compound & symmetry & system & theory & mean NN distance [Å] & z_max − z_min of the slab's atomic positions [Å] & minimum interatomic distance [Å] \\
\hline
Mo3B2 (1 0 0) & P4/mbm, #127 & 12.0 Å film & DFT-PBE & 2.137 & 10.68 & 1.796 \\
TiMo5 & P4/mmm & (101) surface, 12.0 Å film & DFT-PBE & 2.646 & 10.62 & 2.534 \\
Ga2AlAsSb2 (1 0 0) & Imm2, #44 & 4.3 Å film & DFT-PBE & 2.548 & 3.687 & 2.418 \\
PbSb2O6-type strontium metaantimonate (11-20) & - & 5.4 Å film & DFT-PBE & 1.993 & 4.500 & 1.865 \\
PdNiSi2 & P21/m & (010) surface, 3.4 Å film & DFT-PBEsol & 2.215 & 1.525 & 2.176 \\
Pt2CuAl6 (10-10) & P-3m1, #164 & 7.2 Å film & DFT-PBE & 2.477 & 5.835 & 2.432 \\
FeBiI (1 0 0) & Pmn2_1, #31 & 3.7 Å film & DFT-PBEsol & 2.500 & 2.657 & 2.488 \\
ordered Zr0.5Ti0.5Si2 (0 1 0) & Amm2, #38 & 3.6 Å film & DFT-PBEsol & 2.437 & 2.762 & 2.362 \\